At the PBEsol level, Ga3NPSb (P3m1) shows an E_f of -0.01 eV/atom. At the MS-B86bl level, Ta2W2Ru (C2/m) shows an E_f of -0.08 eV/atom. According to r²SCAN, ZnTa3B8 (P6/mmm) has an E_f of -0.43 eV/atom. According to PET-OMat-S (machine-learned potential), HfNb2VN4 (P3m1) has an E_f of -1.19 eV/atom. At the TM level, BaIr2Sb2 (I4/mmm) shows an E_f of -0.49 eV/atom. At the MS-B86bl level, Y3PtAl3Sn2 (P-62m) shows an E_f of -0.86 eV/atom. At the r²SCAN level, CaNiPN (P4/nmm) shows an E_f of -1.10 eV/atom. At the PBEsol+D3 level, Ga4Al2N4SbP (Cm) (remark: doubtful: it includes the strain energy of another functional's geometry) shows an E_f of -0.38 eV/atom. At the r²SCAN level, ordered LaIrGe0.5Si0.5 (P4mm) shows an E_f of -0.94 eV/atom. At the r2SCAN+rVV10 level, AuCu7 (Fm-3m) shows an E_f of 0.01 eV/atom. At the TPSS level, MnPt7 (Fm-3m) (remark: not the ground state; doubtful: it includes the strain energy of another functional's geometry) shows an E_f of -0.18 eV/atom. At the SCAN+rVV10 level, Cs2SeI4 (I4/mmm) shows an E_f of -1.21 eV/atom.